DFT results

* HgPb3Se3Te (R3m), at 6 GPa: GGA-PBEsol lowest Γ-point phonon frequency excluding acoustic modes (imaginary reported as negative) 29.50 cm-1
* AlAuS2 (P42/m): rev-vdW-DF2 lowest Γ-point phonon frequency excluding acoustic modes (imaginary reported as negative) 46.22 cm-1
* Hf4TiS6Se4 (P3m1), +1% uniaxial strain along [1-100]: r2SCAN+D3(BJ) lowest Γ-point phonon frequency excluding acoustic modes (imaginary reported as negative) 12.82 cm-1
* Cr2TaN (Cmmm): MACE-MPA-0 (machine-learned potential) lowest Γ-point phonon frequency excluding acoustic modes (imaginary reported as negative) 134.1 cm-1
* SnAlPd (F-43m): rev-vdW-DF2 lowest Γ-point phonon frequency excluding acoustic modes (imaginary reported as negative) 167.3 cm-1
* COSe (R3m): PBEsol+D3 (remark: doubtful: it relaxed to a cell whose proportions differ from the given one's by over 8%) lowest Γ-point phonon frequency excluding acoustic modes (imaginary reported as negative) 114.6 cm-1
* ScLi2NaP2 (P-3m1): PET-OMat-S+D3(BJ) (machine-learned potential) lowest Γ-point phonon frequency excluding acoustic modes (imaginary reported as negative) 140.8 cm-1
* CaIn4Sb2 (R-3m): GGA-PBEsol lowest Γ-point phonon frequency excluding acoustic modes (imaginary reported as negative) 28.78 cm-1
* NbTiC2 (R3m), lattice fixed to that of TiCrC2: HSE lowest Γ-point phonon frequency excluding acoustic modes (imaginary reported as negative) 272.3 cm-1
* AlInScN3 (P3m1): GGA-PBEsol lowest Γ-point phonon frequency excluding acoustic modes (imaginary reported as negative) 131.4 cm-1, mean high-frequency relative permittivity 8.195, long-wavelength index of refraction (isotropic average) 2.863, birefringence n∥ − n⊥ relative to the optic axis 0.000
* La4RuZn (Cmmm): PET-OMat-S (machine-learned potential) lowest Γ-point phonon frequency excluding acoustic modes (imaginary reported as negative) -26.31 cm-1
* NbTiSe4 (P2/m), -1% isotropic strain within the (001) plane: HSE06+D3(BJ) lowest Γ-point phonon frequency excluding acoustic modes (imaginary reported as negative) 127.2 cm-1
* ordered SrMg0.5Zn0.5 (P4/mmm), +2.25% shear deformation between [100] and [001]: PET-OMat-S (machine-learned potential) lowest Γ-point phonon frequency excluding acoustic modes (imaginary reported as negative) 73.45 cm-1
* MnAu2Ga (Fm-3m), on the lattice of MnCu2Ga: HSE lowest Γ-point phonon frequency excluding acoustic modes (imaginary reported as negative) 126.0 cm-1
* Al4LaY (F-43m), lattice fixed to that of YScAl4: GGA-PBEsol lowest Γ-point phonon frequency excluding acoustic modes (imaginary reported as negative) 147.8 cm-1
* CoRhBaP2 (I-4m2): GGA-PBEsol lowest Γ-point phonon frequency excluding acoustic modes (imaginary reported as negative) 92.20 cm-1